With DFT (LDA), we obtain for Mn incorporated on the vanadium sublattice (Mn_V) (8-fold site) in hexagonal As₃CV₅ (space group P6₃/mcm) (on 1 of 20 sublattice sites) (remark: doubtful: it includes the strain energy of another functional's geometry) a substitution energy of 1.0 eV.
With DFT-PBEsol, we obtain for Cr substituting for Ta in β-TaNO (space group P21/c) (1 in 8) a substitution energy of 4.5 eV.